amorphous InGaZnO4 of low density (5.24 g/cm³), O atom (of those within 4 Å) whose 1s level changes most at an O vacancy (charge +2) by LAK ΔSCF on r2SCAN geometries (remark: not checked against measurements; a learned potential made the glass; without the cell's charged background, about 0.2 eV higher per unit of positive charge; some sites aren't minima in HSE06; most sites include a lasting rearrangement of the glass) → core-level O 1s binding-energy shift (relative to its element's mean in the defect-free film, mean over 35 sites) 0.36 eV, core-level O 1s binding-energy shift (relative to its element's mean in the defect-free film, lowest of 35 sites) -1.02 eV, core-level O 1s binding-energy shift (relative to its element's mean in the defect-free film, highest of 35 sites) 1.34 eV, core-level O 1s binding-energy shift (relative to its element's mean in the defect-free film, mean over the 3 sites where it's bonded to 2 In and 1 Ga) 0.74 eV